{"compound": "IrSnSe4", "space_group": "C2/m", "system": "+0.8% biaxial strain in the (100) plane", "method": "HSE06+D3(BJ)", "density of states within about 0.2 eV of the Fermi level [states/eV per atom]": 0.391, "energy relative to the unstrained cell [meV/atom]": 1.502, "mean in-plane stress, positive in tension [GPa]": 1.393}
{"compound": "ζ′-Au5Sn", "method": "LDA", "remark": "without LO-TO splitting", "highest zone-center phonon [cm-1]": 164}